Calculated properties

Within r2SCAN meta-GGA, Ti₃NiIr₂InAl₂ (Amm2, #38) is found to have an interband ε2 (0.5 eV) of 7.3, an interband ε2 (0.75 eV) of 17, an interband ε2 (1 eV) of 45, an interband ε2 (1.25 eV) of 44, an interband ε2 (1.5 eV) of 39 and an interband ε2 (2 eV) of 26. Within r2SCAN meta-GGA, PdSc₆Se₃S₂ (C2/m, #12) is found to have an interband ε2 (0.5 eV) of 66, an interband ε2 (0.75 eV) of 31, an interband ε2 (1 eV) of 30, an interband ε2 (1.25 eV) of 18, an interband ε2 (1.5 eV) of 11 and an interband ε2 (2 eV) of 6.9. Within r2SCAN meta-GGA, Fe2Ni7 (P-62m) is found to have an interband ε2 (3 eV) of 14 and an interband ε2 (5 eV) of 5.3. Within r2SCAN meta-GGA, Zr₇N₈ (P-1, #2) is found to have an interband ε2 (3 eV) of 2.8 and an interband ε2 (5 eV) of 5.4. Mg2Zn5Ga3 (Ibam) was studied in r2SCAN meta-GGA, where its interband ε2 (0.5 eV) equals 54, its interband ε2 (0.75 eV) equals 30, its interband ε2 (1 eV) equals 23, its interband ε2 (1.25 eV) equals 18, its interband ε2 (1.5 eV) equals 30 and its interband ε2 (2 eV) equals 33. Within r2SCAN meta-GGA, Ta₂NbRh₉ (P4/mmm, #123) is found to have an interband ε2 (0.5 eV) of 11, an interband ε2 (0.75 eV) of 25, an interband ε2 (1 eV) of 46, an interband ε2 (1.25 eV) of 33, an interband ε2 (1.5 eV) of 31 and an interband ε2 (2 eV) of 48. Within r2SCAN meta-GGA, Sr₆Ag₁₆N (Im-3m, #229) is found to have an interband ε2 (0.5 eV) of 101, an interband ε2 (0.75 eV) of 45, an interband ε2 (1 eV) of 32, an interband ε2 (1.25 eV) of 26, an interband ε2 (1.5 eV) of 16 and an interband ε2 (2 eV) of 10. Within r2SCAN+rVV10, Eu₂AsI (R-3m, #166) is found to have an interband ε2 (3 eV) of 4.9 and an interband ε2 (5 eV) of 5.7. Within r2SCAN meta-GGA, PdPt₃Ge₄ (Pm, #6) is found to have an interband ε2 (3 eV) of 16 and an interband ε2 (5 eV) of 11. Within r2SCAN meta-GGA, MoFe4Cu (F-43m) is found to have an interband ε2 (3 eV) of 23 and an interband ε2 (5 eV) of 9.0. Ru₅AlSi₄ (P4/mmm, #123) was studied in r2SCAN meta-GGA, where its interband ε2 (0.5 eV) equals 33, its interband ε2 (0.75 eV) equals 10, its interband ε2 (1 eV) equals 5.7, its interband ε2 (1.25 eV) equals 7.7, its interband ε2 (1.5 eV) equals 7.1 and its interband ε2 (2 eV) equals 8.6. Within r2SCAN meta-GGA, MnPt6Sn (P4/mmm) is found to have an interband ε2 (0.5 eV) of 41, an interband ε2 (0.75 eV) of 33, an interband ε2 (1 eV) of 28, an interband ε2 (1.25 eV) of 31, an interband ε2 (1.5 eV) of 35 and an interband ε2 (2 eV) of 31. pyrite-type PdSb₂ was studied in r2SCAN meta-GGA, where its interband ε2 (0.5 eV) equals 30, its interband ε2 (0.75 eV) equals 37, its interband ε2 (1 eV) equals 28, its interband ε2 (1.25 eV) equals 54, its interband ε2 (1.5 eV) equals 42 and its interband ε2 (2 eV) equals 38. Within r2SCAN meta-GGA, ZrZn₁₂ (I4/mmm, #139) is found to have an interband ε2 (0.5 eV) of 53, an interband ε2 (0.75 eV) of 40, an interband ε2 (1 eV) of 31, an interband ε2 (1.25 eV) of 27, an interband ε2 (1.5 eV) of 26 and an interband ε2 (2 eV) of 27. Within r2SCAN meta-GGA, Mg₃Pd₄Ga₇ (C2/m, #12) is found to have an interband ε2 (0.5 eV) of 66, an interband ε2 (0.75 eV) of 41, an interband ε2 (1 eV) of 31, an interband ε2 (1.25 eV) of 27, an interband ε2 (1.5 eV) of 23 and an interband ε2 (2 eV) of 21. Within r2SCAN meta-GGA, Nb₂VB₄ (Immm, #71) is found to have an interband ε2 (3 eV) of 16 and an interband ε2 (5 eV) of 12. Within r2SCAN meta-GGA, Ho3Tl5 (Cmcm) is found to have an interband ε2 (0.5 eV) of 83, an interband ε2 (0.75 eV) of 52, an interband ε2 (1 eV) of 46, an interband ε2 (1.25 eV) of 37, an interband ε2 (1.5 eV) of 31 and an interband ε2 (2 eV) of 21. Within r2SCAN meta-GGA, Lu₂Ni₂In (Cmmm, #65) is found to have an interband ε2 (0.5 eV) of 70, an interband ε2 (0.75 eV) of 45, an interband ε2 (1 eV) of 28, an interband ε2 (1.25 eV) of 22, an interband ε2 (1.5 eV) of 23 and an interband ε2 (2 eV) of 14. Within r2SCAN+U, Ba2TiNbO6 (Fm-3m) is found to have an interband ε2 (0.5 eV) of 0.65, an interband ε2 (0.75 eV) of 0.18, an interband ε2 (1 eV) of 0.07, an interband ε2 (1.25 eV) of 0.03, an interband ε2 (1.5 eV) of 0.04 and an interband ε2 (2 eV) of 0.05. CaCuP (I4₁md, #109) was studied in r2SCAN meta-GGA, where its interband ε2 (0.5 eV) equals 0.03, its interband ε2 (0.75 eV) equals 0.24, its interband ε2 (1 eV) equals 0.49, its interband ε2 (1.25 eV) equals 0.78, its interband ε2 (1.5 eV) equals 2.0 and its interband ε2 (2 eV) equals 18. Er₂Ni₂Pb (Cmmm, #65) was studied in r2SCAN meta-GGA, where its interband ε2 (3 eV) equals 15 and its interband ε2 (5 eV) equals 7.0. Ca₂Ag₂Ga₃ (C2/m, #12) was studied in r2SCAN meta-GGA, where its interband ε2 (3 eV) equals 7.7 and its interband ε2 (5 eV) equals 5.0. CaAgIn₃ (P2₁/m, #11) was studied in r2SCAN meta-GGA, where its interband ε2 (3 eV) equals 12 and its interband ε2 (5 eV) equals 3.2. HfTi2Ir3 (P4/mmm) was studied in r2SCAN meta-GGA, where its interband ε2 (3 eV) equals 22 and its interband ε2 (5 eV) equals 15.